Simulation summary

1. rubidium zirconium selenide (RbZr2Se6) (No. 71): r²SCAN+rVV10 ΔEf -1.37 eV/atom
2. barium vanadium fluoride (BaV2F6) (No. 162): r²SCAN+U ΔEf -3.38 eV/atom
3. HfNbMn (I4mm): DFT (r2SCAN) ΔEf 0.04 eV/atom
4. Sc-Mn-Ni compound Sc2Mn3Ni (No. 194): DFT (r2SCAN) ΔEf -0.22 eV/atom